At the PySCF (PBE-D3) level, AsH₃ bound to a Ge homodimer on the silicon (100) surface at an applied strain of −2% shows a binding energy of the intact adsorbate of 0.661 eV, an activation energy for hydrogen transfer of 0.404 eV, a binding energy of the dissociated state of 2.10 eV and an energy released on dissociation of 1.44 eV. At the CCSD(T) embedded in MP2 level, CH₃SH at a Sn–Ge heterodimer on −1%-strained Ge(100) shows a binding energy of the intact adsorbate of 0.697 eV, an activation energy for hydrogen transfer of 0.458 eV, a binding energy of the dissociated state of 2.01 eV and an energy released on dissociation of 1.31 eV. At the CCSD(T) embedded in MP2 level, CH3SH on a Ge–Ge dimer of Si(100) at −2% strain shows a binding energy of the intact adsorbate of 0.887 eV, an activation energy for hydrogen transfer of 0.317 eV, a binding energy of the dissociated state of 2.39 eV and an energy released on dissociation of 1.50 eV. According to PySCF (PBE0-D3), (CH₃)(SiH₃)NH adsorbed on a Si–Ge dimer of the Si(100) surface under +1% strain has a binding energy of the intact adsorbate of 1.53 eV, an activation energy for hydrogen transfer of 0.723 eV, a binding energy of the dissociated state of 2.56 eV and an energy released on dissociation of 1.03 eV.